DFT results

r²SCAN predicts that cubic ScRhPdAl (space group F4̄3m) has a formation energy of -1.0 eV per atom.
r²SCAN gives Sc3Ni2Ag (space group P4/mmm) a formation energy of -0.4 eV per atom.
r2SCAN+U+rVV10 gives rhombohedral MnHfCl₆ (space group R3̄) a formation energy of -1.9 eV per atom.
r²SCAN predicts that KBaCoH6 (space group F-43m) has a formation energy of -0.5 eV per atom.
r2SCAN+rVV10 predicts that cubic Cs₄Ca₃PuCl₁₂ (space group Im3̄m) has a formation energy of -2.6 eV per atom.
r2SCAN+rVV10 gives monoclinic Li₂YScTe₄ (space group P2/m) a formation energy of -1.4 eV per atom.
r2SCAN+rVV10 predicts that triclinic C₁₄H₁₂N₂O (space group P1̄) has a formation energy of -0.1 eV per atom.
r2SCAN+U+rVV10 predicts that NaLi2MnBr6 (space group P1) has a formation energy of -1.4 eV per atom.
r2SCAN+rVV10 gives Cs2CeMg3Cl12 (space group R-3m) a formation energy of -2.2 eV per atom.
r2SCAN+rVV10 gives trigonal PuBrCl (space group P3m1) a formation energy of -2.0 eV per atom.
r²SCAN gives Cs6ZnF8 (space group R-3) a formation energy of -2.8 eV per atom.
r²SCAN predicts that rhombohedral Y₂GaS (space group R3̄m) has a formation energy of -1.5 eV per atom.